{"formula": "amorphous In-Ga-Zn-O (In:Ga:Zn = 2:1:2)", "case": "Ga atom (bonded to 4 O; 3.69 Å from the defect) at interstitial H (charge +1; as a hydroxyl; nearest metals Ga at 2.4 Å, Zn at 2.4 Å, Ga at 2.9 Å, Zn at 3.0 Å and In at 3.3 Å)", "xc": "r2SCAN", "remark": "not checked against measurements; a learned potential made the glass; without the cell's charged background, about 0.2 eV higher per unit of positive charge; with the core hole its sign may differ", "initial-state Ga 1s binding-energy shift (relative to its element's mean in the defect-free film) [eV]": -0.13, "initial-state Ga 1s binding-energy shift (relative to the same atom without the defect) [eV]": -0.01}
{"formula": "formation of cyclo[C(CH2CH3)(SiH)CHCHCHCH]* and H* from cyclo[C(CH2CH3)(SiH2)CHCHCHCH]* on the CoSi2(110) facet with Co/Si termination", "xc": "RPBE//rev-vdW-DF2", "remark": "not checked against measurements", "reaction energy (each species adsorbed separately) [eV]": 0.09}